DFT results

With PBEsol+SOC, we obtain for chromium(II) sulfide [P6₃/mmc] (remark: not the ground state) a magnetization M of 1.18 Bohr magnetons per atom.
With PBEsol+D3(BJ), we obtain for strontium digallide [P6/mmm] (uniaxial [11̄00] strain of +4.5%) a calculated bandgap energy of 0.00 eV.
With DFT-r2SCAN, we obtain for Ir₃Co [I4/mmm] a calculated bandgap energy of 0.00 eV.
With DFT-HSE06, we obtain for NaH6PO6 [P212121] (at 5 GPa) a calculated bandgap energy of 7.82 eV.
Calculations on InZr₃Bi₅ [P6/mmm] with PET-OMat-S (machine-learned potential) yield a softest optical mode frequency at q = 0 (negative if unstable) of -76.08 cm-1.
Calculations on MgZn₅Se₆ [R32] with MACE-MPA-0 (machine-learned potential) yield an E_f of -0.67 eV/atom.
With DFT-r2SCAN, we obtain for AlAuB4 [P6/mmm] (at 12 GPa) a V/N of 9.0 Å³/atom.
Calculations on Sn₂Ge₃Se₂Te₃ [C2/m] with PET-OMAD-S (machine-learned potential) yield a compression modulus of 50 GPa.
Calculations on Li₂HgSiS₂Se₂ [Fmm2] with DFT (LDA) yield a Hill shear modulus of 17.17 GPa, a Young's modulus E in the Hill approximation of 45.72 GPa, a VRH Poisson's ratio of 0.331, a speed of sound (longitudinal, polycrystalline) of 3.843 km s⁻¹ and a polycrystalline transverse sound velocity of 1.931 km s⁻¹.
With DFT-PBEsol, we obtain for Fe₉Co₂Mn [P4/mmm] a V/N of 10.9 Å³/atom.
With CHGNet 0.3.0 (machine-learned potential), we obtain for calcium squarate [I4₁/amd] a V/N of 13.8 Å³/atom.
Calculations on Ti₄Ir₂Si₃Ge [Immm] with DFT-HSE06 (remark: doubtful: it includes the strain energy of another functional's geometry) yield an E_f of -0.97 eV/atom.
Calculations on PtNO₂F₆ [Cmmm] with r2SCAN+D3(BJ) yield a distance from F to its farthest first-shell neighbor of 1.911 angstrom.
Calculations on KTiSe₂ [C2/c] with DFT-r2SCAN yield a magnetization M of 0.25 Bohr magnetons per atom.
With HSE06+D3, we obtain for SrIn2O4 [R-3m] a calculated direct gap E_g,dir of 2.395 eV, a Hill shear modulus of 35.31 GPa, a Young's modulus E in the Hill approximation of 95.41 GPa, a second-order elastic constant C11 of 129.9 GPa, a second-order elastic constant C12 of 74.76 GPa and a second-order elastic constant C13 of 93.47 GPa. In experiments on SrIn2O4 (tunnel structure, Pnma), the band gap is 3.6 eV.
With DFT-PBEsol, we obtain for TiCoSi [P-62m] (-1.5% biaxial strain in the (10-10) plane) a V/N of 12.4 Å³/atom.